WC gives Ti2TaSiGe5 (C2) (remark: doubtful: it includes the strain energy of another functional's geometry) a ΔE_mix vs. C222 Ti2TaGe6 and C222 Ti2TaSi6 of 7.051 meV atom⁻¹.